Computed values

## rutile SnO2 [P42/mnm], Zn on Sn's site, charge +1, spin 3/2, about Cs symmetry, nucleus: Sn with 6 O at 2.02 to 2.18 Å, 3.7 Å from the atom with the most spin, mean of 2 alike
PBEsol on HSE06 geometries results
remark: a lower, rearranged state exists; not a gapped ground state in this method; the isotropic part lacks core polarization
isotropic ¹¹⁹Sn hyperfine coupling constant A$_{iso}$: 67.0 MHz
anisotropic ¹¹⁹Sn hyperfine coupling constant b (A∥ = a + 2b): 1.10 MHz